Computed values

monoclinic Ba₂PbGeF₁₂ (C2/m), -1.5% uniaxial strain along [010] | GGA-PBEsol | longest distance from Ge to its first shell of neighbours 1.826 Å | mean transverse strain 0.492 %